Simulation summary

According to r2SCAN, Si3As2H6 (I213) has a net moment of 0.00 μB per atom.